Computed values

r2SCAN predicts that Ba2Rh5Ge4 in Fmmm has a σ_abs/V for a small spherical nanoparticle in water at λ = 400–700 nm of 21 μm²/μm³ and a σ_abs/V for a small spherical nanoparticle in water at λ = 700–1350 nm of 5.7 μm²/μm³.
r2SCAN predicts that Nb₂AuAl in P4/mmm has a σ_abs/V for a small spherical nanoparticle in water at λ = 400–700 nm of 15 μm²/μm³ and a σ_abs/V for a small spherical nanoparticle in water at λ = 700–1350 nm of 4.6 μm²/μm³.
r2SCAN predicts that EuNpP₂ in R3̄m has a σ_abs/V for a small spherical nanoparticle in water at λ = 400–700 nm of 13 μm²/μm³ and a σ_abs/V for a small spherical nanoparticle in water at λ = 700–1350 nm of 5.4 μm²/μm³.
r2SCAN predicts that BaAg₁₂ in I4/mmm has a σ_abs/V for a small spherical nanoparticle in water at λ = 400–700 nm of 40 μm²/μm³ and a σ_abs/V for a small spherical nanoparticle in water at λ = 700–1350 nm of 2.4 μm²/μm³.
r2SCAN predicts that HfTiZn2 in P4/mmm has a σ_abs/V for a small spherical nanoparticle in water at λ = 400–700 nm of 17 μm²/μm³ and a σ_abs/V for a small spherical nanoparticle in water at λ = 700–1350 nm of 5.7 μm²/μm³.
r2SCAN gives Zr₂Ir₅Al in Pbam a σ_abs/V for a small spherical nanoparticle in water at λ = 400–700 nm of 7.7 μm²/μm³ and a σ_abs/V for a small spherical nanoparticle in water at λ = 700–1350 nm of 4.0 μm²/μm³.
r2SCAN predicts that Ru3Ir in Pmm2 has a σ_abs/V for a small spherical nanoparticle in water at λ = 400–700 nm of 5.5 μm²/μm³ and a σ_abs/V for a small spherical nanoparticle in water at λ = 700–1350 nm of 3.1 μm²/μm³.
r2SCAN predicts that SrCuF₆ in R3̄m has a σ_abs/V for a small spherical nanoparticle in water at λ = 400–700 nm of 16 μm²/μm³ and a σ_abs/V for a small spherical nanoparticle in water at λ = 700–1350 nm of 5.1 μm²/μm³.